crystal & space group & case & theory & energy relative to the unstrained cell [meV/atom] & mean in-plane stress, positive in tension [GPa] \\
\hline
Sc4PSe3 & Pm-3m & -1% biaxial strain in the (111) plane & HSE03 & 1.777 & -1.440 \\